LAK on r2SCAN geometries predicts that a Ga atom (bonded to 5 O; 3.59 Å from the defect) at an O vacancy holding one H (charge -1; as H on metal; the missing O was bonded to 1 In and 2 Ga; nearest metals Ga at 1.6 Å, Ga at 2.2 Å, In at 2.5 Å, Ga at 2.7 Å and Ga at 3.5 Å) in amorphous oxide with a metal composition of In:Ga:Zn = 2:3:1 (remark: such values missed their lab check; a learned potential made the glass; it may ionize in a larger cell; metals trap two of the electrons, and in HSE06 such forms are almost never as stable as charge +1) has a quadrupole coupling C_Q of ⁷¹Ga of -21.1 MHz.
DFT-r2SCAN gives Li on Rh's site at the coherent twin boundary on (111) in rhodium (space group Fm-3m) a Bader charge of Li (on the site nearest the fault plane) of 0.85 e, a distance from Li to its nearest atom (on the site nearest the fault plane) of 2.675 Å, a Bader charge of Li (far from the fault) of 0.85 e, a distance from Li to its nearest atom (far from the fault) of 2.669 Å and a relaxation volume (far from the fault) of -1.9 Å³.
r2SCAN+rVV10//rev-vdW-DF2 predicts that the reaction Ti(N(CH3)2)3(Cp)* + H* → Ti(N(CH3)2)2(Cp)* + HN(CH3)2* on Si-terminated C54-TiSi2(111) (remark: this method puts whole depositions too far uphill) has a reaction energy (each species adsorbed separately) of -0.76 eV.
r2SCAN ΔSCF on r2SCAN+rVV10 geometries predicts that a C atom (in C3H9OSi; bonded to 3 H and O) of the adsorbed product of the step O-SiMe3* + H2O2 → O-SiMe2(OMe)* + H2O (earlier: SiMe3(NMe2) binds at O-H and loses NMe2 as HNMe2) on low-cristobalite SiO2 (101) facet terminated by single silanols at 4.9/nm² (surface coverage 0.61 nm⁻²) (remark: not checked against measurements; the product may have lower forms) has a core-level C 1s binding-energy shift (relative to C bonded to 3 H and Si in gaseous SiMe3(NMe2)) of 2.52 eV, an initial-state part of the C 1s shift (relative to C bonded to 3 H and Si in gaseous SiMe3(NMe2)) of 2.66 eV and a final-state (screening) part of the C 1s shift (relative to C bonded to 3 H and Si in gaseous SiMe3(NMe2)) of -0.14 eV.
r2SCAN+rVV10 predicts that H2O adsorbed on a free monolayer of MoS2 (coverage 0.72 per nm², intact) has a deformation energy of the surface of 0.00 eV, a deformation energy of the adsorbate of 0.00 eV, an interaction energy of the deformed adsorbate and surface of -0.14 eV, a nonlocal dispersion term of the adsorption energy of -0.08 eV, a zero-point energy change on adsorption of 0.02 eV and a highest harmonic wavenumber of the adsorbate of 3877 cm-1.
rev-vdW-DF2 gives CH3C(C)CCH2 adsorbed on Ru(0001) a shortest bond from adsorbate C to surface Ru of 1.99 Å and a longest C-C bond length within the adsorbate of 1.50 Å.
transition-state theory on r2SCAN+rVV10 predicts that the reaction B-O + H2 → B-H + H-O of one molecule with one B-O bond in borophosphosilicate glass with three B and two P to 14 Si (modelled as Si28B6P4O75) (at one 1.35 Å bond picked as typical, with the attacked B bonded to 3 O, and the leaving O to 1 B and 1 Si at an angle of 142° to the bond) (remark: not checked against measurements; the glass is a bond-switching model; no tunnelling or back reaction) has a log10 of the prefactor in s⁻¹ (including the zero-point term, 900 °C) of 10.1.
PBE0-D3(BJ)//ωB97X-D3(BJ) gives gaseous Rh(OAc) (name: (acetato)rhodium) (remark: not checked against measurements; a ground state's spin is unsure) an adiabatic electron affinity of 0.98 eV and an anion vertical detachment energy of 1.35 eV.